{"formula": "SiH3N(CH3)2(ad) → SiH2N(CH3)2(ad) + H(ad) on Ni-terminated δ-Ni2Si(100) (axis lengths b < a < c) with Ni precoverage 22.9 nm⁻²", "case": "periodic surface cell of 1.05 square nanometres", "xc": "rev-vdW-DF2", "remark": "this method missed its lab check on clean surfaces' barriers", "ETS relative to the gas-phase reactant [eV]": -2.63, "TS energy shift, covered minus clean surface, gas-referenced [eV]": -0.53}
{"formula": "the aqueous cleavage of the Nb-N bond of NbO(OH)2-NHNbO(OH)2 (a cluster model of the oxidised surface of a nitride of Nb) by OH⁻", "case": "3 further explicit waters, etchant at 1 mol/L, hydrolysis", "xc": "PBE0-D3(BJ)/SMD//B3LYP-D4", "remark": "this method missed its lab check; the change with temperature is unreliable; the metal has fewer neighbors than in many solids, so may react far more easily than its film; the metal may hold too few waters; ωB97M-V's barriers on metals are below measured ones; forms with a further bridge, which can be much lower, were left out", "log10 of the Eyring rate constant per bond (s⁻¹) at 80 °C and 1 M etchant": 8.4}
{"formula": "amorphous In-Ga-Zn oxide (In:Ga:Zn = 1:2:1)", "case": "Ga atom (bonded to 4 O; 3.55 Å from the defect) at an O vacancy (charge 0; the missing O was bonded to 1 In, 1 Ga and 1 Zn; nearest metals Ga at 1.7 Å, Zn at 1.7 Å, In at 2.9 Å, Ga at 3.1 Å and Ga at 3.2 Å)", "xc": "LAK on r2SCAN geometries", "remark": "such values missed their lab check; a learned potential made the glass; includes a lasting rearrangement of the glass", "C_Q(⁷¹Ga) [MHz]": 9.8}
{"formula": "gas-phase ligand exchange between GeCl(CH3)3 and Al(CH3)3 to form Ge(CH3)4 and Al(CH3)2Cl", "xc": "transition-state theory with Eckart tunneling on PBE0-D3(BJ)//ωB97X-D3(BJ)", "remark": "not checked against measurements", "log10 k_HPL at 100 °C (k in cm³/molecule/s)": -24.1, "log10 k_HPL at 200 °C (k in cm³/molecule/s)": -22.2, "log10 k_HPL at 300 °C (k in cm³/molecule/s)": -20.9, "log10 k_HPL at 400 °C (k in cm³/molecule/s)": -20.0}